Simulation summary

Formula & Case & Method & Remark & ΔE$_B$(O 1s, initial state) with respect to the pristine-film O average [eV] & Initial-state O 1s core-level binding energy shift relative to the same atom in the defect-free structure [eV] \\
\hline
amorphous gallium zinc oxide with an atomic Ga:Zn ratio of 1:5 & O atom (bonded to 1 Ga and 3 Zn; 3.00 Å from the defect) at an O vacancy (charge 0; the missing O was bonded to 2 Ga and 1 Zn; nearest metals Ga at 1.3 Å, Ga at 1.5 Å, Zn at 2.6 Å, Zn at 3.1 Å and Zn at 3.1 Å) & DFT-r2SCAN & not checked against measurements; a learned potential made the glass; with the core hole its sign may differ & 0.32 & -0.16 \\